DFT results

ZrFe$_4$Si$_2$ [Pnnm] / DFT (r2SCAN) / formation energy -0.41 eV per atom
Cu2RhTiO6 [Cccm] / DFT (r2SCAN) / formation energy -1.52 eV per atom
HgNbSe$_3$ [P4/nmm] / r2SCAN+rVV10 / volume per atom 24.4 Å^3/atom
Ca$_2$Ni$_6$AlO$_{14}$ [P2$_1$/m] / DFT (r2SCAN) / bulk modulus B$_0$ 111 GPa
Ca2SnSiTe6 [P-1] / DFT (r2SCAN) / net spin moment 0.00 μ_B/atom
BiNi$_2$AlO$_6$ [R3] / r2SCAN+U+rVV10 / largest site-resolved magnetic moment 1.70 μB / volume magnetization μ$_{0M}$ 0.00 T / energy by which FM order is favored over the best competing order -2 meV per magnetic atom
ThMn$_2$Ge$_2$ [I4/mmm] / DFT (r2SCAN) / bulk modulus B$_0$ 98 GPa
CuHgO$_2$ [Imma] / r2SCAN+rVV10 / volume per atom 14.2 Å^3/atom
NiP2O6 [C2/c] / r2SCAN+U / formation energy -2.22 eV per atom
Cs2EuO2 [P-3m1] / DFT (r2SCAN) / volume per atom 29.5 Å^3/atom
W$_4$Sb$_2$Se$_8$S$_3$ [R3] / optB86b-vdW / net spin moment 0.00 μ_B/atom
CsRbKAuPb3Sn [P21/m] / r2SCAN+rVV10 / bulk modulus B$_0$ 17 GPa
BaGaSe$_2$ [C2/m] / DFT (r2SCAN) / theoretical minimum direct band gap 2.43 eV
Zn$_3$Fe$_2$In$_4$Te$_{12}$ [I-42m] / r2SCAN+rVV10 / G 17 GPa / Young's modulus E 43 GPa
InThMo$_2$N$_5$ [P4/mmm] / DFT (r2SCAN) (remark: the magnetic order is undecided) / net spin moment 0.00 μ_B/atom
Fe$_{21}$Pd$_7$N$_6$ [R-3] / DFT (r2SCAN) / volume per atom 11.6 Å^3/atom
K$_4$BN$_2$Cl [Cmmm] / DFT (r2SCAN) / volume per atom 22.6 Å^3/atom
Ag$_2$GeS$_3$ [Cmc2$_1$], no spin / r2SCAN+rVV10 / calculated density 4.85 g cm⁻³ / cohesive energy of the solid 3.55 eV per atom [lab value: Ag2GeS3 (orthorhombic, Cmc21): density 4.828 g/cm³ (calculated from lattice parameters, X-ray)]
VTeF [P2/m] / r2SCAN+rVV10 / volume per atom 19.2 Å^3/atom
GaMo$_3$O$_6$ [C2/m] / DFT (r2SCAN) / calculated density 6.36 g cm⁻³ / decomposition energy ΔE$_d$ (compound minus competing phases) 183 meV atom⁻¹ / cohesive energy of the solid 5.45 eV per atom / density of states at the Fermi level 0.04 per eV per atom
CaScSi$_3$O$_8$(OH) [P-1] / DFT (r2SCAN) / calculated density 3.02 g cm⁻³ / decomposition energy ΔE$_d$ (compound minus competing phases) -3 meV atom⁻¹ / cohesive energy of the solid 6.25 eV per atom
In$_2$CrTe$_6$ [P-1] / r2SCAN+rVV10 / decomposition energy ΔE$_d$ (compound minus competing phases) 107 meV atom⁻¹ / cohesive energy of the solid 2.93 eV per atom
Hg3P2I2 [R-3m] / r2SCAN+rVV10 / net spin moment 0.00 μ_B/atom
KCuO$_2$ [Fd-3m] / r2SCAN+U / G 56 GPa / Young's modulus E 143 GPa